Simulation summary

PuCrAgO6 [#163] was studied in r2SCAN+U, where its electrons per atom (filled shells, Pu 5f) equals 4.7, its band centre from the Fermi level (filled shells, Pu 5f) equals -2.84 eV, its electrons per atom (filled shells, O 2p) equals 4.6 and its band centre from the Fermi level (filled shells, O 2p) equals -3.72 eV.
Sn3SrBa [#63] was studied in r2SCAN meta-GGA, where its electrons per atom (filled shells, Ba 5p) equals 6.0, its band centre from the Fermi level (filled shells, Ba 5p) equals -14.11 eV, its electrons per atom (filled shells, Sn 5s) equals 1.6, its band centre from the Fermi level (filled shells, Sn 5s) equals -7.17 eV, its electrons per atom (filled shells, Sn 5p) equals 3.2 and its band centre from the Fermi level (filled shells, Sn 5p) equals -2.10 eV.
Within r2SCAN+rVV10, PtAsBr [#131] is found to have an electrons per atom (filled shells, Pt 5d) of 8.7, a band centre from the Fermi level (filled shells, Pt 5d) of -3.67 eV, an electrons per atom (filled shells, As 4s) of 1.7, a band centre from the Fermi level (filled shells, As 4s) of -11.14 eV, an electrons per atom (filled shells, As 4p) of 3.2 and a band centre from the Fermi level (filled shells, As 4p) of -3.90 eV.
Ta2CAs [#194] was studied in r2SCAN meta-GGA, where its electrons per atom (filled shells, As 4p) equals 3.7 and its band centre from the Fermi level (filled shells, As 4p) equals -4.47 eV.
barium sulphate [#14] was studied in r2SCAN meta-GGA, where its electrons per atom (filled shells, Ba 5p) equals 6.0, its band centre from the valence band top (filled shells, Ba 5p) equals -10.02 eV, its electrons per atom (filled shells, S 3p) equals 1.2, its band centre from the valence band top (filled shells, S 3p) equals -5.75 eV, its electrons per atom (filled shells, O 2p) equals 5.0 and its band centre from the valence band top (filled shells, O 2p) equals -2.52 eV.
Zr2HfLi6N6 [#162] was studied in r2SCAN meta-GGA, where its electrons per atom (filled shells, Hf 5d) equals 2.1, its band centre from the valence band top (filled shells, Hf 5d) equals -2.94 eV, its electrons per atom (filled shells, Zr 4d) equals 2.1, its band centre from the valence band top (filled shells, Zr 4d) equals -2.93 eV, its electrons per atom (filled shells, N 2p) equals 4.5 and its band centre from the valence band top (filled shells, N 2p) equals -2.23 eV.
Within r2SCAN+U, TiMnO4 [#13] is found to have an electrons per atom (filled shells, Mn 3d) of 4.7, a band centre from the valence band top (filled shells, Mn 3d) of -4.07 eV, an electrons per atom (filled shells, Ti 3d) of 1.8, a band centre from the valence band top (filled shells, Ti 3d) of -3.44 eV, an electrons per atom (filled shells, O 2p) of 4.9 and a band centre from the valence band top (filled shells, O 2p) of -2.83 eV.
Within r2SCAN meta-GGA, MgIr4 [I4/m] is found to have an electrons per atom (filled shells, Ir 5d) of 8.0 and a band centre from the Fermi level (filled shells, Ir 5d) of -3.47 eV.
Within r2SCAN+rVV10, Sn2Bi2Po5 [P-3m1] is found to have an electrons per atom (filled shells, Sn 5s) of 1.9, a band centre from the Fermi level (filled shells, Sn 5s) of -6.52 eV, an electrons per atom (filled shells, Sn 5p) of 2.0, a band centre from the Fermi level (filled shells, Sn 5p) of -3.30 eV, an electrons per atom (filled shells, Bi 6s) of 2.0 and a band centre from the Fermi level (filled shells, Bi 6s) of -11.14 eV.
zinc selenate [#31] was studied in r2SCAN meta-GGA, where its electrons per atom (filled shells, Zn 3d) equals 10, its band centre from the valence band top (filled shells, Zn 3d) equals -3.92 eV, its electrons per atom (filled shells, Se 4p) equals 1.4, its band centre from the valence band top (filled shells, Se 4p) equals -5.45 eV, its electrons per atom (filled shells, O 2p) equals 5.0 and its band centre from the valence band top (filled shells, O 2p) equals -2.44 eV.
Within r2SCAN meta-GGA, InZr4Si [#124] is found to have an electrons per atom (filled shells, Zr 4d) of 3.1, a band centre from the Fermi level (filled shells, Zr 4d) of -1.17 eV, an electrons per atom (filled shells, In 5s) of 1.1, a band centre from the Fermi level (filled shells, In 5s) of -5.97 eV, an electrons per atom (filled shells, In 5p) of 2.5 and a band centre from the Fermi level (filled shells, In 5p) of -2.16 eV.
Ni4Hf3Sb2As2 [#121] was studied in r2SCAN meta-GGA, where its electrons per atom (filled shells, Sb 5p) equals 3.7, its band centre from the valence band top (filled shells, Sb 5p) equals -3.67 eV, its electrons per atom (filled shells, As 4s) equals 1.6, its band centre from the valence band top (filled shells, As 4s) equals -11.21 eV, its electrons per atom (filled shells, As 4p) equals 3.9 and its band centre from the valence band top (filled shells, As 4p) equals -3.23 eV.
Sr2OI2 [#72] was studied in r2SCAN+rVV10, where its electrons per atom (filled shells, O 2p) equals 5.4, its band centre from the valence band top (filled shells, O 2p) equals -0.70 eV, its electrons per atom (filled shells, I 5p) equals 5.7 and its band centre from the valence band top (filled shells, I 5p) equals -1.67 eV.
Within r2SCAN+U, MnSnP2O8 [#11] is found to have an electrons per atom (filled shells, Mn 3d) of 5.2, a band centre from the valence band top (filled shells, Mn 3d) of -2.18 eV, an electrons per atom (filled shells, Sn 5s) of 0.6, a band centre from the valence band top (filled shells, Sn 5s) of -9.45 eV, an electrons per atom (filled shells, Sn 5p) of 0.9 and a band centre from the valence band top (filled shells, Sn 5p) of -6.89 eV.
Ga6NiLa2 [#225] was studied in r2SCAN meta-GGA, where its electrons per atom (filled shells, La 5d) equals 2.4, its band centre from the Fermi level (filled shells, La 5d) equals -2.60 eV, its electrons per atom (filled shells, La 4f) equals 0.2, its band centre from the Fermi level (filled shells, La 4f) equals -1.59 eV, its electrons per atom (filled shells, Ni 3d) equals 8.8 and its band centre from the Fermi level (filled shells, Ni 3d) equals -2.04 eV.
Within r2SCAN+rVV10, AlHgTeI [#156] is found to have an electrons per atom (filled shells, Hg 5d) of 10, a band centre from the valence band top (filled shells, Hg 5d) of -4.61 eV, an electrons per atom (filled shells, Al 3p) of 1.8, an electrons per atom (filled shells, Te 5s) of 1.7, a band centre from the valence band top (filled shells, Te 5s) of -10.97 eV and an electrons per atom (filled shells, Te 5p) of 4.4.